{"compound": "In₂GaSb₃(112̄0) surface", "space_group": "P3m1", "system": "6.8-Å-thick slab", "method": "LDA", "remark": "doubtful: it includes the strain energy of another functional's geometry", "surface energy [J/m2]": 0.59}